Computed values

At the PBE+D3 level, Cu4Cd2Sn2Te7S (space group Cm, no. 8) (remark: doubtful: it includes the strain energy of another functional's geometry) shows an excess enthalpy over a mechanical mixture of I-42m Cu2CdSnTe4 and I-42m Cu2CdSnS4 of 11.30 meV atom⁻¹.